Compound & Symmetry & Case & Method & Remark & Result \\
\hline
ZrTi2Mo2N5 & C2/m & -3% biaxial strain in the (001) plane, other dimensions held & GGA-PBE & - & density of states N(E) averaged over approximately EF ± 0.2 eV 0.433 states/eV per atom; ΔE vs. the undeformed cell 44.77 meV per atom; average in-plane stress (tensile positive) -24.51 GPa \\
AlAg & R-3m & -2% [1-100] uniaxial strain & PW91 & - & density of states N(E) averaged over approximately EF ± 0.2 eV 0.338 states/eV per atom \\
SnNbSr2O6 & P4/mmm & - & GGA-PBEsol & - & density of states N(E) averaged over approximately EF ± 0.2 eV 0.323 states/eV per atom \\
2H-NbSe2 & P63/mmc & ε_biax = +1% in the (0001) plane & GFN1-xTB (tight binding) & doubtful: it relaxed to a cell whose proportions differ from the given one's by over 8% & density of states N(E) averaged over approximately EF ± 0.2 eV 1.496 states/eV per atom; ΔE vs. the undeformed cell 1.517 meV per atom; average in-plane stress (tensile positive) 1.068 GPa \\